Computed values

crystal	space group	case	theory	electron affinity (EA) [eV]
In6AsP2Sb3(10-10)	#157	13.4 Å thick	GGA-PBE	4.24
HgCs2O2(110)	#139	12.8 Å thick	HSE06@PBE	1.30
ordered Cd0.5Mg0.5Te(11-20)	#156	4.6 Å thick	GGA-PBE	3.26
Cd2HgS2Se	P3m1	(11-20) surface, 8.5 Å film	BLYP	4.03